First-principles data

| Crystal | Symmetry | System | Functional | Work function φ [eV] |
|---|---|---|---|---|
| NbTiCAs | P-6m2, #187 | (11-20) face, film thickness 6.5 Å | r²SCAN | 4.09 |